DFT results

DFT-r2SCAN predicts that Na2CdSn (P63/mmc) has a magnetic moment per atom of 0.00 μB per atom.

DFT-r2SCAN predicts that LiReGa2 (Fm-3m) has a heat of formation of 0.04 eV/atom.

DFT-PBEsol predicts that Th2Be2AlSi (Imm2) has a resistivity of a square wire of width 8 nm at 300 K of 45.4 uOhm cm.

r2SCAN, from the optical spectrum predicts that RuPtBe2 (Fm-3m) has a plasma frequency ω_p of the free electrons of 7.92 eV.